Calculations on a neutral vacancy on the arsenic sublattice (next to 1 B) in trigonal Ga2B4As3Sb3 [P3m1] (36-atom cell) with r²SCAN yield a calculated energy gap between occupied and unoccupied states of 0.000 eV. With CAM-B3LYP, we obtain for a neutral vacancy on the zinc sublattice (site 1 of 2) in monoclinic Zn2CdO3 [P2_1] (24-atom cell) (remark: doubtful: the run may have ended in a false, metastable or unconverged electronic or spin state) a calculated largest eigenvalue gap in the neighborhood of the Fermi level of 1.013 eV, a calculated energy gap between occupied and unoccupied states of 0.000 eV and a largest atomic spin magnetic moment of 0.530 μ_B. With rev-vdW-DF2, we obtain for the (11-20) surface of In5NP2Sb2 [R3m] (4.2 Å film) (remark: doubtful: it includes the strain energy of another functional's geometry) a specific surface energy of 0.3 J/m^2. With rVV10, we obtain for a free-standing 2D crystal of rhombohedral Bi2PoSe2 [R3m] (1 layer) a cleaving energy of 0.5 J/m^2. Calculations on the (11-20) facet of rhombohedral Al3Cu3Ag [R3m] (6.9 Å film) with DFT-LDA (remark: doubtful: it includes the strain energy of another functional's geometry) yield a specific surface energy of 1.3 J/m^2. With HSE, we obtain for Mg2HgZn2Se5 [I-4m2] a formation energy per atom of -1.0 eV atom⁻¹. With rVV10, we obtain for a sheet of IrNiSe4 [C2/m] (1 layer) an electronic density of states near the Fermi level (within about 0.2 eV) of 0.665 states/eV per atom. Calculations on the (010) surface of W4Mo4Cr [Fmmm] (18.7 Å film) with r²SCAN yield an electronic density of states near the Fermi level (within about 0.2 eV) of 0.611 states/eV per atom. With rVV10, we obtain for a free-standing 2D crystal of monoclinic Sn4GeS5Se5 [Cm] (1 layer) a formation energy per atom of -0.2 eV atom⁻¹. Calculations on the (110) surface of SrGeV2O8 [C2/m] (9.2 Å film) with SCAN yield a calculated minimum direct energy gap of 3.044 eV. With MS-PBEl, we obtain for the (010) facet of orthorhombic WScO4 [Cmmm] (3.5 Å film) a calculated energy gap of 0.0 eV. Calculations on the (110) facet of tetragonal Ni2Co2Fe [I4mm] (7.0 Å film) with HSE yield an electronic density of states near the Fermi level (within about 0.2 eV) of 0.237 states/eV per atom, a spin polarisation of the electronic states near the Fermi level of -8.17 % and a largest atomic spin magnetic moment of 3.325 μ_B.